DFT results

According to rev-vdW-DF2, MgSnO$_{2}$ (space group P4mm) has a hole effective mass (harmonic mean over directions) of 1.718 m_e.
According to PBE, TaNbO$_{5}$ (space group I4mm) (at 2 GPa) (remark: doubtful) has a hole effective mass (harmonic mean over directions) of 1.492 m_e.
At the r2SCAN level, LaBiAl2O6 (space group P42/mcm) (-1% biaxial strain in the (001) plane) shows a hole effective mass (harmonic mean over directions) of 0.763 m_e, a strain energy of 2.592 meV per atom and an average of the two in-plane principal stresses (tension taken as positive) of -3.662 GPa.
As measured, S (Fddd) has a Young's modulus of 19.4 GPa. As measured, S (orthorhombic, Fddd) has a shear modulus of 5.3 GPa (single crystal, 298 K, isotropic average). At the PBEsol level, elemental sulfur (S) (space group P3$_{1}$21) shows a hole effective mass (harmonic mean over directions) of 0.888 m_e, a Hill-averaged shear modulus G$_{H}$ of 6.79 GPa, a Young's modulus (Voigt–Reuss–Hill average) of 17.05 GPa, an elastic stiffness constant C$_{11}$ of 6.88 GPa and an elastic stiffness constant C$_{12}$ of 2.54 GPa.
At the PBE+D3(BJ) level, AgCuCl2 (space group P-4m2) shows a hole effective mass (harmonic mean over directions) of 2.721 m_e.
According to LDA, defect chalcopyrite cadmium indium telluride (+1.6% uniaxial strain along [001]) has a hole effective mass (harmonic mean over directions) of 0.147 m_e.
At the PBE level, Ga$_{3}$AlP$_{3}$As (space group Cm) (+1.5% biaxial strain in the (001) plane) shows a hole effective mass (harmonic mean over directions) of 0.194 m_e, a strain energy of 4.054 meV per atom and an average of the two in-plane principal stresses (tension taken as positive) of 2.074 GPa.
At the r2SCAN+D3(BJ) level, SnWO5 (space group I4mm) (remark: doubtful) shows a hole effective mass (harmonic mean over directions) of 1.505 m_e.
At the PBEsol level, barium dichloride (BaCl$_{2}$) (space group Pnma) (-2.25% biaxial strain in the (100) plane, other dimensions held) (remark: doubtful) shows a hole effective mass (harmonic mean over directions) of 1.211 m_e.
At the LDA level, Mo$_{2}$SSe$_{2}$Te (space group P3m1) (-0.75% biaxial strain in the (0001) plane) shows a hole effective mass (harmonic mean over directions) of 1.092 m_e.
At the PBE level, AgGaSeTe (space group Cc) shows a hole effective mass (harmonic mean over directions) of 0.097 m_e.
According to r2SCAN, YSc$_{2}$InN$_{4}$ (space group P2/m) (+3.6% biaxial strain in the (001) plane) has a hole effective mass (harmonic mean over directions) of 0.415 m_e, a strain energy of 40.30 meV per atom and an average of the two in-plane principal stresses (tension taken as positive) of 13.74 GPa.
According to PBEsol, Zr$_{3}$GeO$_{8}$ (space group P$\bar{4}$m2) has a hole effective mass (harmonic mean over directions) of 1.286 m_e.
At the WC level, Sr2ZrTiO6 (space group Amm2) (remark: doubtful) shows a hole effective mass (harmonic mean over directions) of 1.244 m_e.
According to BLYP, ScTaPd$_{2}$Pb$_{2}$ (space group R3m) has a hole effective mass (harmonic mean over directions) of 0.865 m_e.
At the PBE level, TiSiO4 (space group F-43m) (remark: doubtful) shows a hole effective mass (harmonic mean over directions) of 1.669 m_e.
At the RPBE level, Li$_{2}$TaNbO$_{6}$ (space group R3) shows a hole effective mass (harmonic mean over directions) of 2.012 m_e.
At the PBE level, ordered Mg$_{0.5}$Zn$_{0.5}$O (space group Pmn2$_{1}$) (+3% uniaxial strain along [010]) (remark: doubtful) shows a hole effective mass (harmonic mean over directions) of 0.904 m_e.
At the PBEsol level, HgSiO3 (space group C2/m) shows a hole effective mass (harmonic mean over directions) of 1.361 m_e.
According to SCAN, Sr$_{2}$PbZrO$_{6}$ (space group Fm$\bar{3}$m) (at 7.5 GPa) has a hole effective mass (harmonic mean over directions) of 1.254 m_e.
At the PBE level, CuSc2Al3O8 (space group P1) (remark: doubtful) shows a hole effective mass (harmonic mean over directions) of 6.295 m_e.
According to PBEsol, yttrium metaborate (YB$_{3}$O$_{6}$) (space group Ibam) (+1.2% biaxial strain in the (100) plane) has a hole effective mass (harmonic mean over directions) of 2.147 m_e, a strain energy of 3.380 meV per atom and an average of the two in-plane principal stresses (tension taken as positive) of 4.540 GPa.
According to LDA, CsNbWO$_{6}$ (space group Imma) has a hole effective mass (harmonic mean over directions) of 1.548 m_e.
At the PBEsol level, Mg4HfSiO8 (space group F-43m) shows a hole effective mass (harmonic mean over directions) of 2.658 m_e, a Hill-averaged shear modulus G$_{H}$ of 72.10 GPa, a Young's modulus (Voigt–Reuss–Hill average) of 188.1 GPa, an elastic stiffness constant C$_{11}$ of 240.7 GPa and an elastic stiffness constant C$_{12}$ of 119.5 GPa.